hydroxylated α-cristobalite SiO$_{2}$(101) (single silanols, 4.9 OH/nm²), reaction O-SnMe3* + NH3 → O-SnMe2(NH2)* + CH4 (co-reactant's ligand exchange; following O-H* + SnMe4 → O-SnMe3* + CH4; the grafted Sn is bonded to one O of the surface), periodic cell with a 1.63 nm² cross section by r2SCAN+rVV10 → post-reaction bond distance R(Sn-N) of the newly formed bond 2.06 Å, post-reaction bond distance R(H-O) of the newly formed bond 1.01 Å
(0001)-oriented beta-Si$_{3}$N$_{4}$ with surface concentrations of 6.0 NH$_{2}$/nm2 and 6.0 NH/nm2, reaction N-H* + SnCl4 → N-SnCl3* + HCl (first ligand exchange), periodic cell with a 1.50 nm² cross section by r2SCAN+rVV10 → post-reaction bond distance R(Sn-N) of the newly formed bond 1.97 Å